With DFT-r2SCAN, we obtain for ZrBrCl [C2/m] a formation enthalpy of -1.72 eV per atom.
With r2SCAN+rVV10, we obtain for monoclinic Sn3Se2Br2 [C2/m, monoclinic] a formation enthalpy of -0.57 eV per atom.
Calculations on Li3N [P6/mmm] with DFT-HSE06 yield a formation enthalpy of -0.38 eV per atom. When it is measured, the formation enthalpy is -164 kJ/mol, or -0.425 eV/atom.
With r2SCAN+rVV10, we obtain for RbRh2Bi2 [I4/mmm] a formation enthalpy of -0.29 eV per atom.
Calculations on trigonal caesium tellurite (Cs2TeO3) [P-3, trigonal] with r2SCAN+rVV10 yield a formation enthalpy of -1.67 eV per atom.
With r2SCAN+rVV10, we obtain for rhombohedral Ta2O3(SeO4)2 [R-3m, rhombohedral] a formation enthalpy of -1.76 eV per atom.
Calculations on cubic MgPdSe [F-43m, cubic] with DFT-r2SCAN yield a formation enthalpy of -0.72 eV per atom.
Calculations on orthorhombic TaBr2F2 [Immm, orthorhombic] with rev-vdW-DF2 yield a formation enthalpy of -2.05 eV per atom.
Calculations on trigonal K5Li5Sb2 [P-3m1, trigonal] with DFT-r2SCAN yield a formation enthalpy of -0.44 eV per atom.
With DFT-r2SCAN, we obtain for BaNi2Ge [P63/mmc] a formation enthalpy of -0.37 eV per atom.
With r2SCAN+rVV10, we obtain for triclinic SbAs3S6 [P-1, triclinic] a formation enthalpy of -0.20 eV per atom.
Calculations on tetragonal CaSnAs [P4/nmm, tetragonal] with DFT-r2SCAN yield a formation enthalpy of -0.86 eV per atom.
Calculations on trigonal Na4Ga3N3 [P3m1, trigonal] with DFT-r2SCAN yield a formation enthalpy of -0.30 eV per atom.
With DFT-PBE, we obtain for hexagonal Pd2SnPo [P-6m2, hexagonal] a formation enthalpy of -0.38 eV per atom.
Calculations on cubic BaCrH3 [Pm-3m, cubic] with r2SCAN+rVV10 yield a formation enthalpy of -0.32 eV per atom.
With DFT-r2SCAN, we obtain for orthorhombic ErRhO3 [Pnma, orthorhombic] a formation enthalpy of -2.49 eV per atom.
With r2SCAN+rVV10, we obtain for KHf2(AsO4)3 [R-3c] a formation enthalpy of -2.34 eV per atom.
Calculations on tetragonal CaPd2Zn [I4/mmm, tetragonal] with DFT-r2SCAN yield a formation enthalpy of -0.56 eV per atom.
With r2SCAN+rVV10, we obtain for cubic K2Pb2O3 [I213, cubic] a formation enthalpy of -1.45 eV per atom.
With DFT-r2SCAN, we obtain for ThNi4Ge12 [Im-3] a formation enthalpy of -0.18 eV per atom.
With r2SCAN+rVV10, we obtain for CsNaP2 [P212121] a formation enthalpy of -0.50 eV per atom.
With r2SCAN+rVV10, we obtain for orthorhombic MgZnAsF [Cmcm, orthorhombic] a formation enthalpy of -1.62 eV per atom.
Calculations on trigonal Y2PBr2 [P-3m1, trigonal] with rev-vdW-DF2 yield a formation enthalpy of -1.86 eV per atom.
With r2SCAN+U, we obtain for NiScO3 [R3] a formation enthalpy of -2.39 eV per atom.